| Compound | Theory | Result |
|---|---|---|
| ⅔ OCH3 + ⅓ F on Si(111) at +1% strain | HSE06 | ionisation potential 4.74 eV |
| NC/3C-SiC(111) (Si face, ε = −1%) | Our DFT code (r2SCAN) | ionisation potential 10.3 eV; electron affinity 8.64 eV |
| silicon (111) surface strained by −0.8% with arsenic, hydrogen and phosphorus each occupying a third of the sites | HSE06 | ionisation potential 5.43 eV; electron affinity 4.38 eV |
| Si(111) with mixed Br/Cl/NC termination (1/3 ML each) | VASP (HSE06) | ionisation potential 6.98 eV; electron affinity 5.81 eV |
| 2:1 mixed CN/CF3 monolayer on −3% strained Si(111) | HSE06 | ionisation potential 8.49 eV; electron affinity 7.74 eV |
| CH3-functionalized Ge(111) surface strained by +0.5% | Our DFT code (r2SCAN) | ionisation potential 3.55 eV |
| N/H co-terminated diamond (111) (66.7% N, 33.3% H, ε = −2%) | Our DFT code (r2SCAN) | ionisation potential 5.43 eV; electron affinity 1.04 eV |
| ⅓ H + ⅓ OLi + ⅓ SH on the Si face of 3C-SiC(111) at −3% strain | HSE06 | ionisation potential 4.59 eV |
| ⅓ F + ⅓ NC + ⅓ P on the C face of 3C-SiC(111) at +3% strain | HSE06 | ionisation potential 9.50 eV; electron affinity 7.46 eV |